{"compound": "Ca2ThGeMo2O12", "space_group": "I41/a", "method": "MPB, on r2SCAN with the gap of HSE06", "lower wavelength bound of a waveguide's anomalous-dispersion regime [nm]": 622}
{"compound": "B22P3S4", "space_group": "R-3m", "system": "gap: G0W0", "method": "MPB, on r2SCAN with the gap of G0W0 from r2SCAN", "lower wavelength bound of a waveguide's anomalous-dispersion regime [nm]": 492}